Computed values

At the vdW-DF3-opt1 level, the (110) MgZrIrAl surface (F-43m) (4.5 Å thick layer) (remark: doubtful: it includes the strain energy of another functional's geometry) shows a surface energy of 1.5 J/m2.
At the PET-OMAD-S (machine-learned potential) level, the (100) BaCuSi surface (P4/nmm) (4.2 Å thick layer) shows a surface energy of 0.7 J/m2.
At the r²SCAN+D3(BJ)-ATM level, Ti-site Hf in Zr2TiSiO8 (Cmm2) (1/4 substitution) shows a calculated widest gap near the Fermi level of 2.637 eV and a calculated gap between filled and empty levels of 2.637 eV.
According to PBEsol, Li-site Ag (14-fold site) in Li3MgAl4 (P-4m2) (1/12 substitution) has a lattice constant a of 4.229 Å, a lattice constant c of 7.502 Å and a change in volume per atom of 0.594 %.
According to PBEsol, Fe-site Co in Fe3Sn (P6_3/mmc) (1/18 substitution) has a density of states within about 0.4 eV of the Fermi level of 0.829 states/eV per atom, a spin polarisation near the Fermi level of -32.26 %, a net spin moment of the cell of 38.59 μB and a largest spin moment on one atom of 2.257 μB.
According to HSE06, Na4CdHgSn2Se8 (P-42m) has a volume of 26 Å³/atom.
At the HSE06 level, Se-site Cl in Sc2Se (P6_3/mmc) (1/8 substitution) shows a density of states within about 0.4 eV of the Fermi level of 1.026 states/eV per atom.
According to vdW-DF2, SrY2Ni4Ga2 (C2/m) (remark: doubtful: it includes the strain energy of another functional's geometry) has an energy of formation of -0.5 eV/atom.
At the sX-LDA level, the (001) surface of RhAsS (P213) (14.4 Å film) shows a calculated smallest direct gap of 0.769 eV.
Experimentally, ZrSSe (P-3m1) has a band gap of 1.46 eV (single crystal, n-type, approximate). According to r²SCANh, ZrSSe (P6_3mc) has a calculated widest gap near the Fermi level of 1.500 eV and a calculated gap between filled and empty levels of 1.500 eV.
According to PBEsol, the (11-20) Ru6Pt surface (R-3m) (4.0 Å thick layer) (remark: doubtful) has a density of states within about 0.2 eV of the Fermi level of 1.333 states/eV per atom.
According to HSE06, the (010) Rb2CaZn2S4 surface (C2/m) (5.9 Å thick layer) has an electron affinity of 2.5 eV.
At the HSE06 level, the (10-11) Ba2SeH2 surface (P-3m1) (6.9 Å thick layer) shows a distance between the film's outermost nuclei of 4.461 Å and a shortest distance between two atoms of 2.467 Å.
According to AM05, LaAl3Si (I4mm) has a density of states within about 0.4 eV of the Fermi level of 0.462 states/eV per atom.
According to HSE06, neutral antisite Zn on the In sublattice in ZnIn2 (Fm-3m) (24-atom host supercell, Zn-rich regime) (remark: doubtful: it includes the strain energy of another functional's geometry) has a defect formation energy of 0.2 eV.
At the PET-MAD-S 1.6 (machine-learned potential) level, CsRb4Br5 (Immm) shows a volume of 43 Å³/atom.
At the PBEsol+DMFT level, Hf-site Zr in HfFe2Al (P4/mmm) (doped with 25% zirconium) shows a largest lasting moment of a d shell in the paramagnet of 0.463 μB and a largest instantaneous moment of a d shell of 1.726 μB.
At the r²SCAN level, a neutral Mg vacancy in MgSc2Sn (P4/mmm) (32-atom host supercell) shows a density of states within about 0.4 eV of the Fermi level of 0.926 states/eV per atom.
At the LDA level, the (010) Cd4HgSeTe4 surface (Cm) (9.1 Å thick layer) shows an ionization energy of 5.4 eV.
At the PBEsol level, W-site vanadium in β-WO3 (Pbcn) (1/8 substitution) (remark: doubtful) shows a net spin moment of the cell of 0.333 μB and a largest spin moment on one atom of 0.064 μB.
At the r²SCAN+D3(BJ) level, a sheet of BiSF (Pnma) (1 layer) shows a mean electron mass of 0.34 m_e.
At the PBEsol level, a neutral Au vacancy in Sr2AuSb (Fm-3m) (32-atom cell) (remark: doubtful) shows a calculated widest gap near the Fermi level of 0.487 eV.
At the HSE12s level, Hf2TaSe4Te2 (P3m1) shows a density of states within about 0.4 eV of the Fermi level of 0.272 states/eV per atom.
According to HSE06, a neutral B vacancy in BaRu2BP (I4mm) (pure-element reservoirs, 25-atom supercell) (remark: doubtful: it includes the strain energy of another functional's geometry) has a defect formation energy of 3.3 eV.
According to r²SCAN+SOC, Ti3WCu2 (P4/mmm) has a density of states within about 0.4 eV of the Fermi level of 1.080 states/eV per atom.
At the HSE06 level, the (010) BaPd2Al5 surface (Immm) (18.3 Å thick layer) (remark: doubtful: it includes the strain energy of another functional's geometry) shows a surface energy of 1.2 J/m2.
At the PET-OMat-S (machine-learned potential) level, NiPtBi2 (P-3m1) shows an energy of formation of -0.1 eV/atom.
At the optB88-vdW level, a neutral Te vacancy (next to 1 Cd and 3 Mg) in MgCd5S4Te2 (P3m1) (pure-element reservoirs, 36-atom supercell) (remark: doubtful: it includes the strain energy of another functional's geometry) shows a defect formation energy of 2.3 eV.
According to r²SCANh, Si substituting for N (site 3 of 7) in Sc3In2Ga2N7 (R3m) (4.76% Si) has a net spin moment of the cell of 1 μB and a largest spin moment on one atom of 0.236 μB.
At the PBEsol level, a neutral Pt-on-Si antisite (site 2 of 3) in Ca2RuPt3Si4 (P-4m2) (30-atom cell, from the pure elements) shows a defect formation energy of 1.0 eV.
According to PBEsol, the (11-20) surface of La2PAs (R-3m) (6.4 Å film) has a density of states within about 0.2 eV of the Fermi level of 0.580 states/eV per atom.
According to PBEsol, neutral antisite Mg on the Sr sublattice (next to 8 Mg, 5 Sr and 1 Y) in Sr3Mg4Y (P4/mmm) (pure-element reservoirs, 32-atom supercell) has a defect formation energy of 0.4 eV.